First-principles data

InGa₂As₃ (#20), Pb dopant on an In site, 1/4 substitution | r2SCAN+rVV10 (remark: doubtful) | energy of substitution 1.45 eV
Ta₂VPd₉ (#123), neutral vacancy on the Ta sublattice, supercell of 24 atoms | GGA-PBEsol (remark: not the ground state) | near-Fermi-level density of states (DOS, window half-width ≈ 0.4 eV) 0.569 states/eV per atom | spin polarization near the Fermi level 56.68 % | total magnetic moment per cell 2.44 μ_B | max. atomic spin moment m_s 1.554 μ_B
V4CoRh5Pt2 (C2/m) | optPBE-vdW | E_form -0.38 eV/atom
(110) Sc₂RuNi surface (#123), film thickness 11.2 Å | LDA | near-Fermi-level density of states (DOS, window half-width ≈ 0.2 eV) 0.676 states/eV per atom
TiBiAl2O6 (R3), neutral Ti vacancy, 40-atom cell | r²SCAN | near-Fermi-level density of states (DOS, window half-width ≈ 0.4 eV) 0.000 states/eV per atom | total magnetic moment per cell 0.000 μ_B | max. atomic spin moment m_s 0.000 μ_B
MoRhP (Pnma), neutral Rh vacancy, 24-atom cell | GGA-PBEsol | near-Fermi-level density of states (DOS, window half-width ≈ 0.4 eV) 0.571 states/eV per atom
(100) Gd₂CuO₄ surface (#139), film thickness 3.9 Å | MACE-MPA-0 (machine-learned potential) | surface energy σ 1.02 J/m^2
Rh3Al (P4/mbm) | HSE | near-Fermi-level density of states (DOS, window half-width ≈ 0.4 eV) 0.524 states/eV per atom